Calculated properties

crystal & symmetry & case & functional & remark & principal ⁹¹Zr hyperfine value (smallest in size) [MHz] & principal ⁹¹Zr hyperfine value (middle in size) [MHz] & principal ⁹¹Zr hyperfine value (largest in size) [MHz] \\
\hline
m-ZrO$_{2}$ & - & gallium–germanium defect pair (Ga$_\text{Zr}$–Ge$_\text{Zr}$), charge 0, spin 1/2, about C1 symmetry, nucleus: Zr with 7 O at 2.09 to 2.25 Å, 3.36 Å from the atom with the most spin & HSE06 hybrid DFT & a lower, rearranged state exists; the isotropic part is numerically unsure by about 3 MHz; the isotropic part lacks core polarization & 4.18 & 4.47 & 4.98 \\
ordered Hf$_{0.5}$Zr$_{0.5}$O$_{2}$ & #7 & lanthanum–tungsten defect pair (La$_\text{Zr}$–W$_\text{Hf}$), polar orthorhombic phase, Hf and Zr in alternate (001) planes, charge -1, spin 1, about C1 symmetry, nucleus: Zr with 7 O at 2.04 to 2.25 Å, 3.43 Å from the atom with the most spin & HSE06 hybrid DFT & hardly checked against measurements for such a metal; the isotropic part is numerically unsure by about 3 MHz; the isotropic part lacks core polarization & -5.34 & -5.88 & -6.57 \\